Calculated properties

[r2SCAN] CsVMo2O8 (P-3m1), (10-10) surface, 9.8 Å film: surface energy σ = 0.98 J/m2
[AM05] Tl5Br4I (No. 12), (100)-oriented surface, t_film = 6.8 Å: surface energy σ = 0.17 J/m2
[PBEsol] Sc5Ir4Ga (No. 123), (110)-oriented surface, t_film = 9.1 Å: surface energy σ = 1.74 J/m2
[PBEsol] Co2NiAl (No. 160), (11-20)-oriented surface, t_film = 3.8 Å: surface energy σ = 2.30 J/m2
[mBEEF] Na3Tl2Br5 (No. 12), (100)-oriented surface, t_film = 6.3 Å (remark: doubtful: it includes the strain energy of another functional's geometry): surface energy σ = 0.23 J/m2
[LDA] Sc5GaTe4 (No. 87), (100)-oriented surface, t_film = 9.1 Å (remark: doubtful: it includes the strain energy of another functional's geometry): surface energy σ = 1.03 J/m2
[HSE06] Cd3ZnS3Te (No. 8), (010)-oriented surface, t_film = 10.3 Å: surface energy σ = 0.21 J/m2
[r2SCAN] Cu3ZnAl2 (No. 74), (001)-oriented surface, t_film = 18.8 Å: surface energy σ = 1.10 J/m2
[LDA] indium orthophosphate (No. 82), (100)-oriented surface, t_film = 7.8 Å (remark: doubtful: it includes the strain energy of another functional's geometry): surface energy σ = 0.32 J/m2
[HISS] Ni3Ge (No. 139), (100)-oriented surface, t_film = 5.4 Å (remark: doubtful: it includes the strain energy of another functional's geometry): surface energy σ = 2.05 J/m2
[HSE06] La6C2N (No. 12), (010)-oriented surface, t_film = 3.6 Å (remark: doubtful: it includes the strain energy of another functional's geometry): surface energy σ = 0.59 J/m2
[BEEF-vdW] Ta3Nb2C5 (Immm), (001) surface, 15.7 Å film (remark: doubtful: it includes the strain energy of another functional's geometry): surface energy σ = 3.45 J/m2
[PET-OMat-S (machine-learned potential)] Ir2NiO6 (No. 136), (100)-oriented surface, t_film = 8.9 Å: surface energy σ = 1.55 J/m2
[PBEsol] RuNiCu (No. 44), (010)-oriented surface, t_film = 9.0 Å: surface energy σ = 2.45 J/m2
[HSE12s] NbPdSi (Pnma), (010) surface, 3.7 Å film (remark: doubtful: it includes the strain energy of another functional's geometry): surface energy σ = 2.19 J/m2
[r²SCAN+D3(BJ)-ATM] MgScZrIr (No. 216), (110)-oriented surface, t_film = 14.1 Å (remark: doubtful: the cells may differ in a second way, such as a distortion that only some of them made, so their differences needn't come from the stated change): surface energy σ = 1.22 J/m2